First-principles data

| formula | system | method | remark | result |
|---|---|---|---|---|
| the gas-phase reaction Hf(tBu)(OMe)3 → Hf(OMe)3 + tBu | - | a collision-limit estimate on ωB97M(2)//PBE0-D3(BJ) | not checked against measurements | log10 of the upper limit to the high-pressure-limit rate constant (s⁻¹) at 200 °C -10.1; log10 of the upper limit to the high-pressure-limit rate constant (s⁻¹) at 300 °C -4.7; log10 of the upper limit to the high-pressure-limit rate constant (s⁻¹) at 400 °C -1.0 |
| the gas-phase reaction In(SiH3)Cl2 → InCl2 + SiH3 | - | a collision-limit estimate on ωB97M-V//PBE0-D3(BJ) | not checked against measurements | log10 of the upper limit to the high-pressure-limit rate constant (s⁻¹) at 200 °C -11.1; log10 of the upper limit to the high-pressure-limit rate constant (s⁻¹) at 300 °C -6.0; log10 of the upper limit to the high-pressure-limit rate constant (s⁻¹) at 400 °C -2.4 |
| gas-phase reaction TiF(OMe)3 → TiF(OMe)2 + OMe | - | a collision-limit estimate on PBE0-D3(BJ) | not checked against measurements | log10 of the upper limit to the high-pressure-limit rate constant (s⁻¹) at 200 °C -22.3; log10 of the upper limit to the high-pressure-limit rate constant (s⁻¹) at 300 °C -15.0; log10 of the upper limit to the high-pressure-limit rate constant (s⁻¹) at 400 °C -9.8 |
| gas-phase reaction Ru(iPr-amd)2(CO)2 → Ru(iPr-amd)(CO)2 + iPr-amd | iPr-amd: N,N'-diisopropylacetamidinato | a collision-limit estimate on r²SCAN-D4//PBE0-D3(BJ) | not checked against measurements | log10 of the upper limit to the high-pressure-limit rate constant (s⁻¹) at 400 °C -0.6 |
| the gas-phase reaction LaCp2F → LaCp2 + F | - | a collision-limit estimate on CCSD(T)//PBE0-D3(BJ) | not checked against measurements; a large T1 diagnostic | log10 of the upper limit to the high-pressure-limit rate constant (s⁻¹) at 200 °C -54.9; log10 of the upper limit to the high-pressure-limit rate constant (s⁻¹) at 300 °C -42.4; log10 of the upper limit to the high-pressure-limit rate constant (s⁻¹) at 400 °C -33.6 |
| gas-phase reaction W(CO)5(PH3) → W(CO)4(PH3) + CO | - | a collision-limit estimate on ωB97M(2)//PBE0-D3(BJ) | not checked against measurements | log10 of the upper limit to the high-pressure-limit rate constant (s⁻¹) at 200 °C -3.3; log10 of the upper limit to the high-pressure-limit rate constant (s⁻¹) at 300 °C 0.5; log10 of the upper limit to the high-pressure-limit rate constant (s⁻¹) at 400 °C 3.1 |
| the gas-phase reaction V(NtBu)(OMe)3 → V(NtBu)(OMe)2 + OMe | - | a collision-limit estimate on ωB97M-V//PBE0-D3(BJ) | not checked against measurements; unsure, as CCSD(T) disagrees | log10 of the upper limit to the high-pressure-limit rate constant (s⁻¹) at 200 °C -16.0; log10 of the upper limit to the high-pressure-limit rate constant (s⁻¹) at 300 °C -9.7; log10 of the upper limit to the high-pressure-limit rate constant (s⁻¹) at 400 °C -5.3 |
| gas-phase reaction LaCp2I → LaCp2 + I | - | a collision-limit estimate on r²SCAN-D4//PBE0-D3(BJ) | not checked against measurements | log10 of the upper limit to the high-pressure-limit rate constant (s⁻¹) at 200 °C -25.7; log10 of the upper limit to the high-pressure-limit rate constant (s⁻¹) at 300 °C -18.2; log10 of the upper limit to the high-pressure-limit rate constant (s⁻¹) at 400 °C -13.0 |
| gas-phase reaction TiCpH3 → TiCpH2 + H | - | a collision-limit estimate on r²SCAN-D4//PBE0-D3(BJ) | not checked against measurements | log10 of the upper limit to the high-pressure-limit rate constant (s⁻¹) at 200 °C -10.5; log10 of the upper limit to the high-pressure-limit rate constant (s⁻¹) at 300 °C -5.7; log10 of the upper limit to the high-pressure-limit rate constant (s⁻¹) at 400 °C -2.3 |
| the gas-phase reaction HfMe(OMe)3 → Hf(OMe)3 + Me | - | a collision-limit estimate on ωB97M(2)//PBE0-D3(BJ) | not checked against measurements | log10 of the upper limit to the high-pressure-limit rate constant (s⁻¹) at 200 °C -16.9; log10 of the upper limit to the high-pressure-limit rate constant (s⁻¹) at 300 °C -10.7; log10 of the upper limit to the high-pressure-limit rate constant (s⁻¹) at 400 °C -6.3 |
| gas-phase reaction InMeCl2 → InMeCl + Cl | - | a collision-limit estimate on r²SCAN-D4//PBE0-D3(BJ) | not checked against measurements | log10 of the upper limit to the high-pressure-limit rate constant (s⁻¹) at 200 °C -24.9; log10 of the upper limit to the high-pressure-limit rate constant (s⁻¹) at 300 °C -17.6; log10 of the upper limit to the high-pressure-limit rate constant (s⁻¹) at 400 °C -12.5 |
| gas-phase reaction MoCl5(PH3) → MoCl5 + PH3 | - | a collision-limit estimate on r²SCAN-D4//PBE0-D3(BJ) | not checked against measurements; at the collision or kT/h limit | log10 of the upper limit to the high-pressure-limit rate constant (s⁻¹) at 400 °C 13.1 |
| gas-phase reaction Zr(NMe2)3(Me-amd) → Zr(NMe2)3 + Me-amd | Me-amd: N,N'-dimethylacetamidinato | a collision-limit estimate on CCSD(T)//PBE0-D3(BJ) | not checked against measurements; the program warned about an electronic state | log10 of the upper limit to the high-pressure-limit rate constant (s⁻¹) at 200 °C -29.9; log10 of the upper limit to the high-pressure-limit rate constant (s⁻¹) at 300 °C -21.2; log10 of the upper limit to the high-pressure-limit rate constant (s⁻¹) at 400 °C -15.1 |
| gas-phase reaction Al(iPr-amd)3 → Al(iPr-amd)2 + iPr-amd | iPr-amd: N,N'-diisopropylacetamidinato | a collision-limit estimate on PBE0-D3(BJ) | not checked against measurements | log10 of the upper limit to the high-pressure-limit rate constant (s⁻¹) at 300 °C -17.7 |
| gas-phase reaction ZrCpCl3 → ZrCpCl2 + Cl | - | a collision-limit estimate on ωB97M-V//PBE0-D3(BJ) | not checked against measurements | log10 of the upper limit to the high-pressure-limit rate constant (s⁻¹) at 200 °C -33.6; log10 of the upper limit to the high-pressure-limit rate constant (s⁻¹) at 300 °C -24.8; log10 of the upper limit to the high-pressure-limit rate constant (s⁻¹) at 400 °C -18.7 |
| gas-phase reaction Cr(iPr-amd)3 → Cr(iPr-amd)2 + iPr-amd | iPr-amd: N,N'-diisopropylacetamidinato | a collision-limit estimate on ωB97M(2)//PBE0-D3(BJ) | not checked against measurements | log10 of the upper limit to the high-pressure-limit rate constant (s⁻¹) at 400 °C -1.6 |
| gas-phase reaction Ti(OMe)3(OSiMe3) → Ti(OMe)3 + OSiMe3 | - | a collision-limit estimate on PBE0-D3(BJ) | not checked against measurements | log10 of the upper limit to the high-pressure-limit rate constant (s⁻¹) at 200 °C -30.1; log10 of the upper limit to the high-pressure-limit rate constant (s⁻¹) at 300 °C -21.3; log10 of the upper limit to the high-pressure-limit rate constant (s⁻¹) at 400 °C -15.1 |
| gas-phase reaction Mo(Me-amd)3 → Mo(Me-amd)2 + Me-amd | Me-amd: N,N'-dimethylacetamidinato | a collision-limit estimate on ωB97M(2)//PBE0-D3(BJ) | not checked against measurements | log10 of the upper limit to the high-pressure-limit rate constant (s⁻¹) at 200 °C -19.3; log10 of the upper limit to the high-pressure-limit rate constant (s⁻¹) at 300 °C -12.3; log10 of the upper limit to the high-pressure-limit rate constant (s⁻¹) at 400 °C -7.5 |
| the gas-phase reaction Zr(iBu)(OMe)3 → Zr(OMe)3 + iBu | - | a collision-limit estimate on CCSD(T)//PBE0-D3(BJ) | not checked against measurements | log10 of the upper limit to the high-pressure-limit rate constant (s⁻¹) at 400 °C -2.0 |
| gas-phase reaction Ru(PF3)4 → Ru(PF3)3 + PF3 | - | a collision-limit estimate on ωB97M-V//PBE0-D3(BJ) | not checked against measurements; a ground state's spin is unsure | log10 of the upper limit to the high-pressure-limit rate constant (s⁻¹) at 200 °C 0.1 |
| gas-phase reaction LaCp2(NHMe) → LaCp2 + NHMe | - | a collision-limit estimate on ωB97M(2)//PBE0-D3(BJ) | not checked against measurements | log10 of the upper limit to the high-pressure-limit rate constant (s⁻¹) at 200 °C -20.8; log10 of the upper limit to the high-pressure-limit rate constant (s⁻¹) at 300 °C -13.7; log10 of the upper limit to the high-pressure-limit rate constant (s⁻¹) at 400 °C -8.8 |
| gas-phase reaction GaMe2(CH2tBu) → GaMe2 + CH2tBu | - | a collision-limit estimate on PBE0-D3(BJ) | not checked against measurements | log10 of the upper limit to the high-pressure-limit rate constant (s⁻¹) at 400 °C -2.7 |
| gas-phase reaction Sn(allyl)Cl3 → SnCl3 + allyl | - | a collision-limit estimate on CCSD(T)//PBE0-D3(BJ) | not checked against measurements; the program warned about an electronic state | log10 of the upper limit to the high-pressure-limit rate constant (s⁻¹) at 300 °C -1.9; log10 of the upper limit to the high-pressure-limit rate constant (s⁻¹) at 400 °C 1.2 |
| gas-phase reaction AlMeF2 → AlF2 + Me | - | a collision-limit estimate on ωB97M(2)//PBE0-D3(BJ) | not checked against measurements | log10 of the upper limit to the high-pressure-limit rate constant (s⁻¹) at 200 °C -21.6; log10 of the upper limit to the high-pressure-limit rate constant (s⁻¹) at 300 °C -14.7; log10 of the upper limit to the high-pressure-limit rate constant (s⁻¹) at 400 °C -9.9 |
| the gas-phase reaction Co(MeCp)(cod) → Co(MeCp) + cod | cod: 1,5-cyclooctadiene | a collision-limit estimate on CCSD(T)//PBE0-D3(BJ) | not checked against measurements; the program warned about an electronic state | log10 of the upper limit to the high-pressure-limit rate constant (s⁻¹) at 200 °C -15.7; log10 of the upper limit to the high-pressure-limit rate constant (s⁻¹) at 300 °C -9.2; log10 of the upper limit to the high-pressure-limit rate constant (s⁻¹) at 400 °C -4.7 |
| the gas-phase reaction [ZnCl(OAc)]2 → 2 ZnCl(OAc) | - | a collision-limit estimate on ωB97M-V//PBE0-D3(BJ) | not checked against measurements | log10 of the upper limit to the high-pressure-limit rate constant (s⁻¹) at 300 °C 8.6 |
| the gas-phase reaction Ta(allyl)Cl4 → TaCl4 + allyl | - | a collision-limit estimate on CCSD(T)//PBE0-D3(BJ) | not checked against measurements; the program warned about an electronic state | log10 of the upper limit to the high-pressure-limit rate constant (s⁻¹) at 200 °C -1.1 |
| gas-phase reaction [Sc(OMe)3]2 → 2 Sc(OMe)3 | - | a collision-limit estimate on ωB97M-V//PBE0-D3(BJ) | not checked against measurements; unsure, as CCSD(T) disagrees | log10 of the upper limit to the high-pressure-limit rate constant (s⁻¹) at 200 °C -8.3; log10 of the upper limit to the high-pressure-limit rate constant (s⁻¹) at 300 °C -3.4; log10 of the upper limit to the high-pressure-limit rate constant (s⁻¹) at 400 °C 0.0 |
| gas-phase reaction RuI4 → RuI3 + I | - | a collision-limit estimate on CCSD(T)//PBE0-D3(BJ) | not checked against measurements; the program warned about an electronic state | log10 of the upper limit to the high-pressure-limit rate constant (s⁻¹) at 200 °C -0.4; log10 of the upper limit to the high-pressure-limit rate constant (s⁻¹) at 300 °C 2.9; log10 of the upper limit to the high-pressure-limit rate constant (s⁻¹) at 400 °C 5.2 |
| gas-phase reaction AlMeCl2(NHMe2) → AlMeCl2 + HNMe2 | - | a collision-limit estimate on PBE0-D3(BJ) | not checked against measurements | log10 of the upper limit to the high-pressure-limit rate constant (s⁻¹) at 200 °C 2.1; log10 of the upper limit to the high-pressure-limit rate constant (s⁻¹) at 300 °C 5.0; log10 of the upper limit to the high-pressure-limit rate constant (s⁻¹) at 400 °C 7.1 |